r²SCAN ΔSCF on HSE06 geometries predicts that an O atom (bonded to 3 Al at 1.76 to 1.95 Å; 5.8 Å into the amorphous Al2O3 from the interface) in a stack of cation-terminated In0.5Ga0.5As(001)/Al2O3 heterostructure (remark: atoms' shifts narrowly missed their lab check; one small model of the interface; the alloy is an ordered stand-in) has a ΔEB(O 1s) referenced to the average line position inside the a-Al2O3 layer of -0.07 eV. B2GP-PLYP-D3(BJ)//ωB97X-D3(BJ) predicts that the gas-phase dissociation InCl2(NMe3) → InCl2 + NMe3 (remark: not checked against measurements) has a dissociation energy at 0 K of 1.20 eV.